Crystal & Case & Method & Remark & Binding energy (positive if bound) relative to interstitial H 4.3 Å into the amorphous Si3N4 (Fermi level at the VBM of Si) [eV] & Binding energy (positive if bound) relative to interstitial H 4.3 Å into the amorphous Si3N4 (Fermi level at mid-gap of Si) [eV] & Binding energy (positive if bound) relative to interstitial H 4.3 Å into the amorphous Si3N4 (Fermi level at the CBM of Si) [eV] \\
\hline
an N dangling bond (backed by two Si) with added H near the interface of Si3N4 on Si(001) & 3.1 Å into the amorphous Si3N4 from interface 1 & r²SCAN & one site in one model; a lower structure may be missing; not checked against measurements & 1.68 & 1.68 & 1.68 \\